Computed values

Formula; Symmetry; Case; Method; Result; experiment
cubic BiPbPd; P213, no. 198; -; r2SCAN+rVV10; calculated band gap 0.00 eV; -
trigonal CeCu2P2; P-3m1, no. 164; temperature: 600, doping: 21; DFT (r2SCAN); "conductivity effective mass m*c at 600 K for an electron concentration of 10²¹ cm⁻³ 37.38 mₑ; n-type Fermi surface complexity factor Nv*K* (10²¹ cm⁻³, 600 K) 0.2; (S²σ)_max for electron doping along the highest-PF axis (CRTA, τ = 10 fs, T = 600 K) 4.6 μW/(cm K²); hole conductivity effective mass at p = 10²¹ cm⁻³ and 600 K 1.49 mₑ; hole complexity factor at 600 K and p = 10²¹ cm⁻³ 7.1; maximum p-type power factor along the best axis at 600 K (τ = 10 fs) 88.1 μW/(cm K²)"; -
B1 lead monoselenide; -; -; r2SCAN+rVV10; "mh* along the heaviest direction 0.15 mₑ; splitting between the top two valence bands at the VBM 1.58 eV; minimum energy separation to the next conduction band for states near the CBM 1.28 eV; closest approach in energy of the top valence band to the next lower band around the VBM 1.49 eV; absolute CBM offset between spin channels 0.00 eV; abs(Ev↑ − Ev↓) 0.00 eV"; hole mass = 0.34 m_e (300 K)
tetragonal Cu3Ga7S12; P-4, no. 81; -; HSE06+D3; "calculated direct gap Eg^dir 2.22 eV; crystal density 4.07 g/cm³; ΔE vs. competing phases 61 meV/atom"; -